Simulation summary

Compound; Case; Method; Remark; H_rel (298 K, separated reactants as zero) [kJ/mol]
the product complex of the gas-phase ligand exchange InH2Cl + AlH3 → InH3 + AlH2Cl; singlet; r2SCAN-D4//ωB97X-D3(BJ); not checked against measurements; -157.0
intermediate species in the vapor-phase ligand exchange of RhH2F4 with AlH3 producing RhH3F3 and AlH2F; quartet, reactive bonds: old Rh-F and new Al-F only; r2SCAN-D4//ωB97X-D3(BJ); "not checked against measurements; a species has a lower, rearranged form; a species is a high-lying quartet, not what would really form"; -174.0
the product complex of the gas-phase ligand exchange CoCl2 + Al(N(CH3)2)3 → Co(N(CH3)2)Cl + Al(N(CH3)2)2Cl; quartet; ωB97M-V//ωB97X-D3(BJ); not checked against measurements; -228.0
product complex (PC) for the ligand exchange RuOF4(g) + Al(C2H5)3(g) → RuO(C2H5)F3(g) + Al(C2H5)2F(g); singlet spin state; ωB97M-V//ωB97X-D3(BJ); not checked against measurements; -366.2
product complex of the gas-phase protolysis YCp3 + HCOOH → Y(HCOO)Cp2 + CpH; singlet spin state; PBE0-D3(BJ)//ωB97X-D3(BJ); not checked against measurements; -105.7
gas-phase ScBr3···SiCl(CH3)3 adduct formed prior to ligand exchange to ScBr2Cl and SiBr(CH3)3; singlet spin state; PBE0-D3(BJ)//ωB97X-D3(BJ); not checked against measurements; -99.2
reactant complex of the gas-phase abstraction Ru(CH2CHCHCH2)(PhEt) + NH2 → Ru(cyclo[C(CH2CH2)CHCHCHCHCH])(CH2CHCHCH2) + NH3; "doublet; PhEt: ethylbenzene"; PBE0-D3(BJ)//ωB97X-D3(BJ); not checked against measurements; -16.8
gas-phase MoH(O)2Cl···BH3 adduct formed prior to ligand exchange to MoH2(O)2 and BH2Cl; singlet spin state; ωB97M-V//ωB97X-D3(BJ); not checked against measurements; -138.1
reactant-side complex (gas-phase insertion, RhCl3 + SiF2 → Rh(SiClF2)Cl2); singlet spin state; PBE0-D3(BJ)//ωB97X-D3(BJ); "not checked against measurements; a ground state's spin is unsure"; -51.6
product complex (PC) for the ligand exchange AlF3(g) + SnCl4(g) → AlClF2(g) + SnCl3F(g); singlet spin state; PBE0-D3(BJ)//ωB97X-D3(BJ); not checked against measurements; -65.1
product complex (PC) for the ligand exchange WO(CH3)3Cl(g) + Al(CH3)3(g) → WO(CH3)4(g) + Al(CH3)2Cl(g); singlet spin state; PW6B95-D3(BJ)//ωB97X-D3(BJ) (ωB97X-V for some structures); not checked against measurements; -132.8
reactant complex of the gas-phase protolysis ScCp2Cl + HCl → ScCpCl2 + CpH; singlet spin state; PW6B95-D3(BJ)//ωB97X-D3(BJ); not checked against measurements; -42.1
the reactant complex of the gas-phase ligand exchange Sb(N(CH3)2)3 + AlCl3 → Sb(N(CH3)2)2Cl + Al(N(CH3)2)Cl2; singlet; PBE0-D3(BJ)//ωB97X-D3(BJ); not checked against measurements; -184.7
the reactant complex of the gas-phase protolysis Ta(CH3O)2(OH)3 + H2O → Ta(CH3O)(OH)4 + CH3OH; singlet; PW6B95-D3(BJ)//ωB97X-D3(BJ); not checked against measurements; -38.0
the reactant complex of the gas-phase ligand exchange Nb(CH3)3Cl2 + SiH3N(CH3)2 → Nb(N(CH3)2)(CH3)3Cl + SiH3Cl; singlet; r2SCAN-D4//ωB97X-D3(BJ); not checked against measurements; 1.4
an intermediate of the gas-phase ligand exchange Ni(C2H5)Cl + Zn(C2H5)2 → Ni(C2H5)2 + Zn(C2H5)Cl; singlet, with both the old and the new bonds; PW6B95-D3(BJ)//ωB97X-D3(BJ); not checked against measurements; -129.8
the product complex of the gas-phase abstraction MoBr4 + SiCl3 → MoBr3 + SiBrCl3; quartet; ωB97M-V//ωB97X-D3(BJ); not checked against measurements; -141.0
reactant complex of the gas-phase reaction MoO2(acac)2 + SiH3NHSiH3 → MoO2(N(SiH3)2)(acac) + Hacac; "singlet; second reactant: a molecular model of an imide bridge; surface modeled: silicon nitride; Hacac: acetylacetone (enol), acac: acetylacetonate"; PW6B95-D3(BJ)//ωB97X-D3(BJ); not checked against measurements; -35.8
reactant complex of the gas-phase oxidative addition Rh(Me-amd)(CO) + CH3CH2I → Rh(Me-amd)(C2H5)I(CO); "singlet; Me-amd: N,N'-dimethylacetamidinate"; r2SCAN-D4//ωB97X-D3(BJ); not checked against measurements; -119.6
gas-phase Mo(CH2CHCH2)4···Al(CH3)3 adduct formed prior to ligand exchange to Mo(CH2CHCH2)3(CH3) and Al(CH2CHCH2)(CH3)2; singlet spin state; r2SCAN-D4//ωB97X-D3(BJ); not checked against measurements; -35.2
reactant complex of the gas-phase oxidative addition RhCp + HBr → RhHCpBr; S = 1; ωB97M-V//ωB97X-D3(BJ); not checked against measurements; -54.7
product complex of the gas-phase ligand exchange Hf(N(CH3)2)4 + SiH2Cl2 → Hf(N(CH3)2)3Cl + SiH2ClN(CH3)2; singlet spin state; ωB97M-V//ωB97X-D3(BJ); not checked against measurements; -144.6
reactant complex of the gas-phase ligand exchange Sc(acac)3 + BH3 → ScH(acac)2 + BH2OC(CH3)(CHC(CH3)(O)); "singlet; acac: acetylacetonate"; r2SCAN-D4//ωB97X-D3(BJ); not checked against measurements; -71.3
prereaction complex for gas-phase formation of PtH(SiCl3)(CH3)2 from Pt(CH3)2 and SiHCl3 by oxidative addition (OA); singlet spin state; r2SCAN-D4//ωB97X-D3(BJ); not checked against measurements; -87.5
exit-channel complex of the protolysis CuCl(g) + HBr(g) → CuBr(g) + HCl(g); singlet spin state; PBE0-D3(BJ)//ωB97X-D3(BJ); not checked against measurements; -102.6
gas-phase WH3Cl2···AlH3 adduct formed prior to ligand exchange to WH4Cl and AlH2Cl; spin multiplicity 2; PW6B95-D3(BJ)//ωB97X-D3(BJ); "not checked against measurements; strong spin-orbit coupling is left out"; -147.5
the reactant complex of the gas-phase abstraction Mo((CH3)3CN)2Cl2 + CH3 → Mo((CH3)3CN)2Cl + CH3Cl; doublet; r2SCAN-D4//ωB97X-D3(BJ); not checked against measurements; -5.0
the product complex of the gas-phase protolysis Ta(N(CH3)2)5 + H2O2 → Ta(N(CH3)2)4(OOH) + HN(CH3)2; singlet; PW6B95-D3(BJ)//ωB97X-D3(BJ); not checked against measurements; -108.4
product complex of the gas-phase abstraction Co(tmeda)Cl2 + OH → Co(CH3N(CH2)CH2CH2N(CH3)CH3)Cl2 + H2O; "triplet; tmeda: tetramethylethylenediamine"; r2SCAN-D4//ωB97X-D3(BJ); "not checked against measurements; spin-contaminated"; -215.2
the reactant complex of the gas-phase abstraction TiCpCl3 + SiCl3 → TiCpCl2 + SiCl4; doublet; PBE0-D3(BJ)//ωB97X-D3(BJ); not checked against measurements; -22.7
product complex (PC) for the ligand exchange RuF5(g) + TiCl4(g) → RuClF4(g) + TiCl3F(g); quartet spin state; ωB97M-V//ωB97X-D3(BJ); not checked against measurements; -185.4
gas-phase Mo(CH2CHCH2)4···Zn(C2H5)2 adduct formed prior to ligand exchange to Mo(CH2CHCH2)3(C2H5) and Zn(CH2CHCH2)(C2H5); singlet spin state; PBE0-D3(BJ)//ωB97X-D3(BJ); not checked against measurements; -22.8